{"formula": "the reaction Al(N(CH3)2)(Cp)* → Al(Cp)* + N(CH3)2* on Al-terminated NiAl(100)", "xc": "rev-vdW-DF2", "Al–N distance in the transition state, breaking bond [Å]": 3.07, "ν‡ (magnitude of the imaginary frequency, fixed slab) [cm-1]": 135, "net adsorbate charge at the transition state from Bader analysis [e]": -3.21, "E_ZPE(TS) − E_ZPE(IS) [eV]": -0.04}
{"formula": "surface reaction Al(N(CH3)2)2(acac)(ads) → Al(N(CH3)2)(acac)(ads) + N(CH3)2(ads) on Al/Ru-terminated RuAl(110)", "case": "acac: acetylacetonate", "xc": "rev-vdW-DF2", "Al–N distance in the transition state, breaking bond [Å]": 2.44, "ν‡ (magnitude of the imaginary frequency, fixed slab) [cm-1]": 184, "net adsorbate charge at the transition state from Bader analysis [e]": -0.79, "E_ZPE(TS) − E_ZPE(IS) [eV]": -0.06}
{"formula": "the reaction Al(N(CH3)2)2* → Al(N(CH3)2)* + N(CH3)2* on Al-terminated D023-ZrAl3(110)", "xc": "rev-vdW-DF2", "Al–N distance in the transition state, breaking bond [Å]": 3.17, "ν‡ (magnitude of the imaginary frequency, fixed slab) [cm-1]": 133, "net adsorbate charge at the transition state from Bader analysis [e]": -1.28, "E_ZPE(TS) − E_ZPE(IS) [eV]": -0.05}
{"formula": "the reaction Al(CH2CHCH2)(N(CH3)2)* → Al(CH2CHCH2)* + N(CH3)2* on Al-terminated Ni2Al3(10-11)", "xc": "rev-vdW-DF2", "Al–N distance in the transition state, breaking bond [Å]": 2.92, "ν‡ (magnitude of the imaginary frequency, fixed slab) [cm-1]": 154, "E_ZPE(TS) − E_ZPE(IS) [eV]": -0.05}